Simulation summary

ferroelectric orthorhombic HfO2, H_i center, charge 0, spin 1/2, about C1 symmetry, nucleus: O with 4 Hf at 2.11 to 2.27 Å, 2.62 Å from the atom with the most spin by PBEsol on HSE06 geometries (remark: this charge is never the stable one; the electron may be partly the host's own; the sign means little, as η is near 1) -> quadrupole coupling eQVzz/h of ¹⁷O -1.12 MHz
F on O's site in amorphous InGaZnO4 (cooled at 270 K/ps), charge +1, as a fluoride ion, with F bonded to Ga at 1.90 Å, Zn at 2.29 Å, In at 2.30 Å, In at 2.36 Å by DFT (r2SCAN) (remark: a learned potential made the glass) -> highest harmonic wavenumber of the defect's atoms, with the host held 412 cm-1, Bader charge of that F -0.79 e
otherwise H-covered Si(001)-2×1, with one C atom in the nearest like top site that isn't bonded to the site, reaction Ge2H6(g) → GeH3* + GeH3* (dissociative adsorption) at the two atoms of one dimer (bare Si and bare Si), 2.36 nm² cell by r2SCAN+rVV10 -> Ge-Si distance at the transition state (a bond that the reaction forms, shorter of two) 2.73 Å, Ge-Si distance at the transition state (a bond that the reaction forms, longer of two) 3.04 Å, Ge-Ge distance at the transition state (a bond that the reaction breaks) 2.54 Å, lower bound on the transition state's imaginary frequency 161 cm-1
Si(100)-(2×1):H (one H on each dimer atom) with 0.8 H per nm² replaced by I, 1.18 nm² cell by r2SCAN+rVV10 (remark: this method missed its lab check on level shifts) -> highest occupied level of the slab's upper half (relative to vacuum) -5.41 eV, lowest unoccupied level of the slab's upper half (relative to vacuum) -3.97 eV